thermal ALD of TiSi2 on Si-terminated C54-TiSi2(111) from Ti(C6H6)2, then SiH3N(CH3)2, doses: 10 Pa for 2 s then 100 Pa for 10 s, with 5 s purges; a mean-field microkinetic model on RPBE//rev-vdW-DF2 (worse than guessing on published processes) (remark: this model missed its lab check; the model has no sink for the precursor's carbon, so any that stays limits growth; saturation is unsure, as dense layers rebuild the surface; no growth of TiSi2; that may be false, as this functional puts deposition too far uphill); net Si growth per cycle (200 °C) 0.00 atoms/nm²; net Ti growth per cycle (200 °C) 0.00 atoms/nm²; net Si growth per cycle (300 °C) 0.00 atoms/nm²; net Ti growth per cycle (300 °C) 0.00 atoms/nm²; net Si growth per cycle (400 °C) 0.00 atoms/nm²; net Ti growth per cycle (400 °C) 0.00 atoms/nm²
a-In–Ga–Zn–O with cation ratio In:Ga:Zn = 3:1:2, O atom (bonded to 3 In and 1 Zn; to 2 In and 1 Zn without the defect; 3.70 Å from the defect) at an O vacancy holding one H (charge +1; as H on metal; the missing O was bonded to 3 In and 1 Zn; nearest metals Zn at 1.7 Å, In at 2.2 Å, In at 2.5 Å, In at 2.6 Å and In at 3.4 Å); r2SCAN meta-GGA (remark: such values missed their lab check; a learned potential made the glass; includes a lasting rearrangement of the glass); quadrupole coupling C_Q of ¹⁷O 2.44 MHz; field-gradient asymmetry η 0.30
bare TiN(100) versus amorphous SiO2 with 4.1 OH per nm², initial uptake of MoCl5 after the inhibitor 1-hexyne (100 Pa; a layer with a one-molecule gap in each cell wherever it stays), precursor at 10 Pa; transition-state theory on optB88-vdW//r2SCAN+rVV10 (no better than guessing on published processes) (remark: r2SCAN+rVV10 missed its lab check on sticking probabilities; first steps on ideal surfaces, not a film's selectivity; one patch of a glass that a learned potential made; the slab has a lower form; this approach missed its lab check on selectivity; uptake on SiO2 may be too low; uptake on TiN(100) is rough); log10 of the uptake rate on TiN(100) over that on SiO2 (250 °C) 0.0; log10 of the uptake rate on TiN(100) over that on SiO2 (400 °C) 0.4; log10 of the uptake rate on TiN(100) over that on SiO2 (550 °C) 1.0
intermediate of the gas-phase ligand exchange Pt(MeCp)(CH3)3 + Al(CH3)2Cl → Pt(MeCp)(CH3)2Cl + Al(CH3)3, singlet, with both the old and the new bonds; PW6B95-D3(BJ)//ωB97X-D3(BJ) (remark: not checked against measurements); enthalpy at 298 K relative to the separated reactants 35.7 kJ/mol
heavily Hf-doped ZnO (P6₃mc) at a doping level of 8.8×10²⁰ cm⁻³ (2.08% of Zn replaced), periodic array of neutral dopants, at the undoped r2SCAN lattice, no spin-orbit coupling; r2SCAN meta-GGA (remark: not checked against measurements); Fermi level above the conduction band edge (undoped host with as many electrons in rigid bands) 1.471 eV; density of states at the Fermi level (undoped host with as many electrons in rigid bands) 2.6e+21 per eV per cm³
Σ77 (8-23)[11-2] symmetric tilt grain boundary in fcc Al; r2SCAN meta-GGA (remark: not checked against measurements); work of separation 1.68 J/m²
gaseous SbCl2I⁺, doublet, cation of: dichloroiodoantimony; ωB97X-D3(BJ); highest Hirshfeld spin population on one Cl atom 0.23; Hirshfeld spin population on the I atom 0.77
amorphous InGaZnO4 with a low mass density of 5.53 g cm⁻³, H atom (neighbours In at 2.23 Å (which has 5 O); nearest O at 1.76 and 2.51 Å; H at 2.27 Å) at an O vacancy holding two H (charge +1; as two H on metals; the missing O was bonded to 2 In, 1 Ga and 1 Zn; nearest metals Ga at 1.7 Å, Zn at 2.0 Å, In at 2.6 Å, In at 2.9 Å and Ga at 3.1 Å); LAK on r2SCAN geometries (remark: a learned potential made the glass; the structure isn't a minimum in HSE06; this form is never the stable one in HSE06); net s spin on the atom (in its PAW sphere) 0.235 electrons
NiAl (#221), substitutional Pt on the Ni sublattice at an anti-phase boundary on (112), with a shift of 1/2[11-1]; PBEsol on r2SCAN geometries (remark: not checked against measurements); segregation energy (on the site nearest the fault plane, negative if bound) -0.341 eV
α-cristobalite SiO2(101) with 4.9 single silanols per nm², C atom (in C4H13N2OZr; bonded to 3 H and N; C-N 1.47 Å; one of 3 alike) of the adsorbed product of the step O-Zr(NMe2)3* + H2O → O-Zr(NMe2)2(OH)* + HNMe2 (earlier: Zr(NMe2)4 binds at O-H and loses NMe2 as HNMe2), coverage 0.61 per nm²; r2SCAN on r2SCAN+rVV10 geometries (remark: the product may have lower forms); Bader charge of C (ground state) 0.34 e; Bader charge of C (with the core hole, counting its charge) -0.78 e; adsorbate's gain of Bader electrons with the core hole (which overstates the charge transfer) 0.10; range of the initial-state C 1s shifts over the like atoms (highest less lowest) 0.17 eV
N substituting for O near the a-Al2O3/a-InGaZnO4 interface, 0.2 Å into the amorphous InGaZnO4 from interface 1; HISS (remark: one site in one model; a metastable level in HSE06; includes a wider rearrangement of the stack; the same calculation in HSE06 missed its lab check); transition level above valence band of amorphous InGaZnO4 (+4/+3) 2.51 eV; transition level above valence band of amorphous InGaZnO4 (+3/+2) 1.92 eV
first transition state in the aqueous cleavage of the Si-O bond of Si(OPO(OH)2)(OSiH3)2-OSiH3 (a cluster model of SiO2) by HF with H3O⁺, 3 further explicit waters, etchant at 1 mol/L, its parts already together, associative path; at this point: Si-F forms and H transfer; ωB97M-V/SMD//B3LYP-D4; Si-O Wiberg bond order (bond to the leaving group) 0.62; intrinsic atomic orbital charge on the central Si 1.92 e; intrinsic atomic orbital charge on the leaving O -0.99 e; Si-F Wiberg bond order (forming bond) 0.18
beta-Ga2O3 (#12), Fe_Ga defect, on the Ga site with 6 O neighbours at a mean 2.00 Å, net spin 5 μB at charge 0 and 4 μB at charge -1; r2SCAN meta-GGA (remark: one charge would lose its carrier to a band; the host also self-traps holes; this level is far from its measurements; from an extrapolated curve; such barriers missed their lab check, and real ones can be far lower); Marcus capture barrier (hole capture at charge -1) 2.21 eV
a 3-atom Cu cluster on Si(100)-(2×1), with one OH and one H on each dimer, and every OH on the same side of the row, unreacted with the surface; r2SCAN+rVV10 (remark: this method missed its lab check; an atom lies within the surface; rests on an intact structure that is metastable against reacting with the surface; the flat form isn't level); energy of the heaped or upright form less the flat-lying form 0.14 eV
Cl⁺ fragment ion production via e⁻ + LaOCl → LaO + Cl⁺ + 2e⁻ in the gas phase; B2GP-PLYP-D3(BJ)//ωB97X-D3(BJ) (remark: not checked against measurements); thermochemical threshold energy at 0 K 17.78 eV
amorphous In-Ga-Zn oxide (In:Ga:Zn = 2:3:1), In atom (neighbours O at 2.10, 2.12, 2.13, 2.25 and 2.27 Å; nearest metal Ga at 3.09 Å; 4.74 Å from the defect) at an O vacancy (charge +1; the missing O was bonded to 1 In, 1 Ga and 1 Zn; nearest metals In at 1.9 Å, Zn at 2.3 Å, Ga at 2.6 Å, In at 3.0 Å and In at 3.2 Å); LAK on r2SCAN geometries (remark: not checked against measurements; a learned potential made the glass; the isotropic part lacks core polarization; this form is never the stable one in HSE06); isotropic ¹¹⁵In hyperfine coupling 69.0 MHz; principal ¹¹⁵In hyperfine value (smallest in size) 67.6 MHz; principal ¹¹⁵In hyperfine value (middle in size) 67.8 MHz; principal ¹¹⁵In hyperfine value (largest in size) 71.7 MHz